{"formula": "orthorhombic Mn₂IrCo₂AuAl₂", "sg": "Imma", "xc": "SevenNet-l3i5 (machine-learned potential)", "remark": "doubtful: it relaxed to a cell whose proportions differ from the given one's by over 8%", "minimum optical phonon frequency ω_min at the Γ point (imaginary modes negative) [cm-1]": 11.25}
{"formula": "triclinic C₉H₈BrNO", "sg": "P-1", "case": "pressurized to 8 GPa", "xc": "r2SCAN+D3(BJ)", "minimum optical phonon frequency ω_min at the Γ point (imaginary modes negative) [cm-1]": 82.37}
{"formula": "Sr4PbSnS6", "sg": "C2/m", "xc": "PET-MAD-S 1.6 (machine-learned potential)", "minimum optical phonon frequency ω_min at the Γ point (imaginary modes negative) [cm-1]": -87.04}
{"formula": "monoclinic NaAuTeSe₂", "sg": "C2/c", "xc": "PET-OMat-S+D3(BJ) (machine-learned potential)", "minimum optical phonon frequency ω_min at the Γ point (imaginary modes negative) [cm-1]": 36.47}